crystal & system & method & remark & result \\
\hline
•Si≡O_3 centre near the polar-face 4H-SiC/SiO2 interface & 4.6 Å into the amorphous SiO2 from interface 1, the Si face, (0001), of 4H-SiC against SiO2, Fermi level at the VBM of 4H-SiC, against H2 molecules & HISS & one site in one model; not checked against measurements & formation energy from the H-passivated site (charge +1) -0.36 eV; formation energy from the H-passivated site (charge 0) 2.05 eV; formation energy from the H-passivated site (charge -1) 5.68 eV \\
near-interface Ga dangling bond with three As back-bonds at Al2O3/In0.5Ga0.5As(110) & 0.8 Å into the In0.5Ga0.5As from interface 2, the lower (110) face of In0.5Ga0.5As against Al2O3, Fermi level at the VBM of In0.5Ga0.5As, against H2 molecules & hybrid DFT (HSE06) & one site in one model; not checked against measurements & formation energy from the H-passivated site (charge +1) -0.46 eV; formation energy from the H-passivated site (charge 0) 0.77 eV; formation energy from the H-passivated site (charge -1) 2.01 eV \\
onefold-coordinated O atom bonded to a single Hf near the interface of amorphous HfO2 on monolayer WS2 & 2.0 Å into the amorphous HfO2 from interface 1, Fermi level at the VBM of monolayer WS2, against H2 molecules & HSE06+D3(BJ) & one site in one model; not checked against measurements & formation energy from the H-passivated site (charge +1) 2.58 eV; formation energy from the H-passivated site (charge 0) 3.06 eV; formation energy from the H-passivated site (charge -1) 3.46 eV \\
O dangling bond (backed by two Hf) near the interface of amorphous HfO2 on monolayer WSe2 & 1.5 Å into the amorphous HfO2 from interface 1, Fermi level at the VBM of monolayer WSe2, against H2 molecules & HISS & one site in one model; not checked against measurements & formation energy from the H-passivated site (charge -1) 1.79 eV \\
threefold-coordinated Si atom bonded to two Si and one O near the interface in HfO2 on Si(001) with a nitrided SiO2 interlayer & 0.4 Å into the Si from interface 4, the lower (001) face of Si against SiO2, Fermi level at the VBM of Si, against H2 molecules & hybrid DFT (HSE06) & one site in one model; not checked against measurements & formation energy from the H-passivated site (charge +1) 1.14 eV; formation energy from the H-passivated site (charge 0) 1.38 eV; formation energy from the H-passivated site (charge -1) 2.47 eV \\
Ge dangling bond with three Ge back-bonds in the near-interface region of Ge(111) covered by GeO2 & d = 1.0 Å into Ge from interface 1, ε_F at E_V of Ge, vs. H2 molecules & hybrid DFT (HSE06) & one site in one model; not checked against measurements & formation energy from the H-passivated site (charge +1) 1.01 eV; formation energy from the H-passivated site (charge 0) 0.78 eV; formation energy from the H-passivated site (charge -1) 0.91 eV \\
an N dangling bond (backed by two Si and one Al) near the interface of Si3N4 on the polar faces of Al0.25Ga0.75N & 1.1 Å into the amorphous Si3N4 from interface 1, the metal face, (0001), of Al0.25Ga0.75N against Si3N4, Fermi level at the VBM of Al0.25Ga0.75N, against H2 molecules & DFT (r2SCAN) & one site in one model; not checked against measurements & formation energy from the H-passivated site (charge -1) 2.72 eV \\
N dangling bond bonded to two Si, close to the interface of Si3N4 on polar GaN faces & 3.3 Å into the amorphous Si3N4 from interface 1, the Ga face, (0001), of GaN against Si3N4, Fermi level at the VBM of GaN, against H2 molecules & HISS & one site in one model; the defect moves or rebonds away from this site; not checked against measurements & formation energy from the H-passivated site (charge -1) 3.64 eV \\